With PET-OMAD-S (machine-learned potential), we obtain for monoclinic Cs1 K4 (C2/m, #12) a volume of 76.8 Å³ per atom.